First-principles data

* GeSiN2O, (100) slab, approximately 10 Å thick, indexed in the unit cell of the ordered structure: GGA-PBEsol lattice parameter a 5.001 Å, unit-cell parameter b 5.406 Å, average nearest-neighbor distance ⟨dNN⟩ 1.684 Å, height difference Δz between the highest and lowest atoms 8.062 Å